DFT results

Crystal  Case  Theory  Remark  Result
a free-standing (-111) film of 6 cation layers cut from monoclinic (P21/c) Hf0.5Zr0.5O2  Hf and Zr in alternate planes, bare, doped with 2 Gd for Hf and 1 O vacancy per 44 Å² cell, dopants in the middle layers  r²SCAN+rVV10  not checked against measurements  solution energy (taking up bixbyite Gd2O3 and giving off monoclinic HfO2) 0.733 eV per Gd; magnitude of the change on doping in the vacuum-level step 0.49 eV
free-standing (-111) slab of monoclinic (P21/c) HfO2 with 6 cation layers  bare, doped with 2 Gd for Hf and 1 O vacancy per 44 Å² cell, dopants in the second cation layer  r²SCAN+rVV10  not checked against measurements  solution energy (taking up bixbyite Gd2O3 and giving off monoclinic HfO2) 0.475 eV per Gd; change on doping in the vacuum-level step (face near the dopants minus far face) -0.01 eV